orthorhombic Sr$_{2}$SnS$_{3}$ [Immm] | r2SCAN+SOC | undoped carriers of each sign (900 K): 6.4e+15 per cm³